First-principles data

With RPBE//rev-vdW-DF2, we obtain for the reaction AlH(CH3)2* → AlH(CH3)* + CH3* on Al-terminated γ-TiAl(110) precovered with 17.5 F per nm² (1.37 nm² cell) (remark: this method puts whole depositions too far uphill; the surface itself rearranges; an adsorbed state may be short-lived; it may split as it lands; the layer rearranges into a lower form than its reference; the layer has a lower arrangement that the search missed; the search may have missed a lower arrangement of the layer; may include a further rebuilding of the surface) a reaction energy relative to isolated adsorbed species, without coadsorbate interactions of -0.45 eV.
Calculations on the solute Zn on the (111) surface of Cu [Fm-3m] (unreconstructed, with the A step (close-packed, with a square microfacet), on the vicinal (557) surface with terraces 12.4 Å wide, one Zn per 7.6 Å of step, relative to Zn in place of a top-layer Cu atom in the terrace's middle) with DFT-PBEsol (remark: not checked against measurements) yield a site energy E$_{site}$ of an impurity substituting for a host Cu atom in the step-edge row of -0.06 eV, a site energy of the solute embedded in the lower terrace in place of a top-layer copper atom at the step foot of 0.10 eV, an energy of the adatom site at the step, with the extra Cu atom at its bulk chemical potential of 0.13 eV and a relative energy of the adatom-on-terrace configuration (additional Cu atom taken at the bulk energy per atom) of 0.71 eV.
With PBEsol on HSE06 geometries, we obtain for the Si–N complex (Si$_\text{Al}$–N$_\text{O}$) in theta-alumina [C2/m] (charge +1, spin 1/2, on the Al site with 4 O at a mean 1.77 Å and the O site with 3 Al at a mean 1.79 Å, about C1 symmetry, nucleus: O with 3 Al at 1.76 to 1.86 Å, 2.89 Å from the atom with the most spin) an a$_{iso}$(¹⁷O) of -1.12 MHz, an A$_{dip}$(¹⁷O) (A∥ = A$_{iso}$ + 2A_dip) of -5.14 MHz, a ¹⁷O quadrupolar coupling constant C$_Q$ of 3.33 MHz and a net spin within the atom's Voronoi cell of 0.030 electrons.
With DFT (r2SCAN), we obtain for an In atom (bonded to 5 O at 2.11 to 2.34 Å) in non-crystalline In-Ga oxide of metal composition In:Ga = 1:2 (defect-free, quenched sample 6) (remark: such values missed their lab check, which had only other elements; a learned potential made the glass) a ¹¹⁵In NQCC (C_Q) of 224 MHz and an EFG asymmetry parameter η of 0.86.